With DFT (LDA), we obtain for Ba-doped rutile TiO₂ with 1 Ba replacing Ti and 1 O vacancy per 12 formula units (lowest arrangement found, stress-free, space group P1, the ideal rutile cell's axes a ≤ b) (remark: not checked against measurements; the rutile cell is probably only metastable; the rutile cell is partly reconstructed; the rutile cell can't hold a distortion that may lower it; undoped rutile TiO2 comes out much too soft; includes local shifts around the defects) a polar displacement parallel to a averaged over titanium sites of 0.018 Å, a mean polar off-centring of titanium along the b axis of 0.010 Å and an average Ti polar off-centering along c of 0.048 Å. With HSE06 on r2SCAN geometries, we obtain for an O atom (neighbours In at 2.05 Å (which has 5 O), In at 2.15 Å (5 O), In at 2.16 Å (6 O); 3.01 Å from the defect) at an O vacancy (charge +1; the missing O was bonded to 2 In and 1 Ga; nearest metals In at 1.8 Å, In at 2.1 Å, Ga at 2.3 Å, In at 3.0 Å and Ga at 3.4 Å) in amorphous 3:2:1 indium-gallium-zinc oxide (remark: not checked against measurements; a learned potential made the glass; it may ionize in a larger cell; this form is never the stable one in HSE06) a ¹⁷O isotropic hfcc of -51.3 MHz, a smallest-magnitude principal component of the oxygen-17 hyperfine interaction of -45.6 MHz, a principal ¹⁷O hyperfine coupling constant of intermediate magnitude of -45.7 MHz and a principal ¹⁷O hyperfine coupling constant of largest magnitude of -62.5 MHz.